Calculated properties

PBEsol on HSE06 geometries run on 4H-silicon carbide, N-vacancy pair (N(C)–V(Si)), 4H polytype, charge -2, spin 1/2, on the hexagonal site of C and the quasi-cubic site of Si, about C1 symmetry, nucleus: C with 4 Si at 1.88 to 1.90 Å, 2.92 Å from the atom with the most spin finished: isotropic ¹³C hyperfine coupling a = 14.6 MHz, axial ¹³C hyperfine coupling b (A∥ = a + 2b) = 3.99 MHz, net spin on the atom (in its Voronoi cell) = 0.039 electrons